Ti8Pt8Ge4Si3Sb (I-4m2) / a learned potential, on a structure that the potential relaxed and DFT didn't / MLIP-relaxed volume (no DFT relaxation) 17.35 Å³/atom / formation energy from a machine-learning potential on its own relaxed structure without DFT relaxation -0.856 eV/atom / ML-potential decomposition energy (negative if stable, structure relaxed by the potential and not by DFT) 44 meV atom⁻¹